DFT results

| Crystal | Space group | System | Method | Remark | Maximum zone-center phonon frequency (no LO-TO splitting) [cm-1] |
|---|---|---|---|---|---|
| ordered BaHf$_{0.5}$Zr$_{0.5}$O$_{3}$ | Fm$\bar{3}$m, #225 | -1% biaxial strain in the (001) plane | BEEF-vdW | without LO-TO splitting | 797 |
| Li$_{2}$KInCl$_{6}$ | R$\bar{3}$, #148 | - | r2SCAN | without LO-TO splitting | 319 |
| TlAuI2 | C2/m | +0.5% uniaxial strain along [001] | PBEsol | without LO-TO splitting | 200 |
| Eu$_{4}$Pt | P2/m, #10 | - | HSE06 | without LO-TO splitting | 109 |
| RbTaF3 | Pm-3m | -1.5% biaxial strain in the (001) plane | r2SCAN | without LO-TO splitting | 484 |
| Pb$_{6}$S$_{3}$SeTe$_{2}$ | C2/m, #12 | +1.8% shear strain between [010] and [100] | HSE06 | without LO-TO splitting | 188 |
| Ca$_{3}$AlGa$_{2}$Si$_{2}$NbO$_{14}$ | C2, #5 | -0.5% uniaxial strain along [100] | r2SCAN | without LO-TO splitting | 998 |
| Zr$_{2}$PdSb$_{3}$ | P$\bar{4}$m2, #115 | -1.5% biaxial strain in the (001) plane | HSE06 | without LO-TO splitting | 204 |
| Ga$_{2}$GeTe | I$\bar{4}$2d, #122 | +1% biaxial strain in the (001) plane | r2SCAN | without LO-TO splitting | 287 |
| CsSnH$_{2}$Br | Cm, #8 | - | PBEsol | without LO-TO splitting | 1503 |
| RbNaGe2H6 | Pm | - | r2SCAN | without LO-TO splitting | 1845 |
| Ca$_{3}$Li$_{2}$Zn$_{2}$P$_{4}$ | P$\bar{3}$m1, #164 | - | r2SCAN | without LO-TO splitting | 511 |
| NbNiSn | F$\bar{4}$3m, #216 | - | PBEsol | without LO-TO splitting | 224 |
| AlZn$_{3}$ | R$\bar{3}$m, #166 | -1.5% biaxial strain in the (0001) plane | HSE06 | doubtful: it relaxed to a cell whose proportions differ from the given one's by over 8%; without LO-TO splitting | 260 |
| Ag2CuGeTe4 | I-42m | - | r2SCAN | without LO-TO splitting | 206 |
| Ga$_{2}$S$_{2}$Te | I4$_{1}$md, #109 | - | r2SCAN | without LO-TO splitting | 384 |